Simulation summary

RuYLa2 (Cmcm) by DFT (r2SCAN) => mean interband ε2 from 800 to 2500 nm 45